Ca2PtO4 (Cmmm) by r2SCAN + spin-orbit coupling -> intrinsic carrier density at 900 K 1.5e+16 cm^-3
Cu2HgGeSe2S2 (Fmm2) by r2SCAN + spin-orbit coupling (remark: The undoped crystal's own electrons and holes change the coefficient by 10 μV/K or more up to 10¹⁸ per cm³ at 300 K, up to 10¹⁹ at 600 K and up to 10²⁰ at 900 K, and the second set's often at heavier doping and lower temperature too. Those values, of which some even have their sign reversed, hang on the gap, and on giving electrons and holes the same relaxation time. r2SCAN usually makes a gap too narrow. HSE06 gives these bands a gap of 0.81 eV) -> intrinsic carrier density at room temperature 1.2e+17 cm^-3, intrinsic carrier density at 600 K 2.7e+18 cm^-3, intrinsic carrier density at 900 K 1.1e+19 cm^-3
CaMg2P2 (P-3m1) by r2SCAN + spin-orbit coupling -> intrinsic carrier density at 900 K 2.1e+15 cm^-3
BaMg2P2 (P-3m1) by r2SCAN + spin-orbit coupling -> intrinsic carrier density at 900 K 2.1e+16 cm^-3
ordered MgSnAs1.5P0.5 (C2) by HSE06 + spin-orbit coupling -> intrinsic carrier density at 900 K 2.1e+15 cm^-3
RbTlO2 (R-3m) by r2SCAN + spin-orbit coupling (remark: The undoped crystal's own electrons and holes change the coefficient by 10 μV/K or more up to 10¹⁸ per cm³ at 900 K, and the second set's often at heavier doping and lower temperature too. Those values hang on the gap, and on giving electrons and holes the same relaxation time. r2SCAN usually makes a gap too narrow. HSE06 gives these bands a gap of 2.02 eV) -> intrinsic carrier density at 900 K 8.6e+16 cm^-3
ordered ZnSnSb0.5P1.5 (C2) by HSE06 + spin-orbit coupling -> intrinsic carrier density at 600 K 5.7e+14 cm^-3, intrinsic carrier density at 900 K 4e+16 cm^-3
K2AuP (Cmcm) by r2SCAN + spin-orbit coupling (remark: The undoped crystal's own electrons and holes change the coefficient by 10 μV/K or more up to 10¹⁹ per cm³ at 900 K, and the second set's often at heavier doping and lower temperature too. Those values hang on the gap, and on giving electrons and holes the same relaxation time. r2SCAN usually makes a gap too narrow. HSE06 gives these bands a gap of 1.41 eV) -> intrinsic carrier density at 600 K 4.6e+15 cm^-3, intrinsic carrier density at 900 K 2.6e+17 cm^-3
Ga5As3S3 (Pmm2) by r2SCAN + spin-orbit coupling -> intrinsic carrier density at 900 K 9.3e+15 cm^-3
SrGa2As2 (P2/m) by HSE06 + spin-orbit coupling -> intrinsic carrier density at 600 K 4.5e+15 cm^-3, intrinsic carrier density at 900 K 1.7e+17 cm^-3
Y2ZnSe4 (Fd-3m) by r2SCAN + spin-orbit coupling (remark: The undoped crystal's own electrons and holes change the coefficient by 10 μV/K or more up to 10¹⁸ per cm³ at 600 K and up to 10¹⁹ at 900 K, and the second set's often at heavier doping and lower temperature too. Those values, of which some even have their sign reversed, hang on the gap, and on giving electrons and holes the same relaxation time. r2SCAN usually makes a gap too narrow. HSE06 gives these bands a gap of 0.91 eV) -> intrinsic carrier density at room temperature 4.4e+14 cm^-3, intrinsic carrier density at 600 K 1.8e+17 cm^-3, intrinsic carrier density at 900 K 1.9e+18 cm^-3
Hg2CdSe2S (Cmc21) by r2SCAN + spin-orbit coupling (remark: The undoped crystal's own electrons and holes change the coefficient by 10 μV/K or more up to 10¹⁹ per cm³ at 300 K, up to 10¹⁹ at 600 K and up to 10²⁰ at 900 K, and the second set's often at heavier doping and lower temperature too. Those values, of which some even have their sign reversed, hang on the gap, and on giving electrons and holes the same relaxation time. r2SCAN usually makes a gap too narrow. HSE06 gives these bands a gap of 0.54 eV) -> intrinsic carrier density at room temperature 2.2e+17 cm^-3, intrinsic carrier density at 600 K 1.8e+18 cm^-3, intrinsic carrier density at 900 K 5.5e+18 cm^-3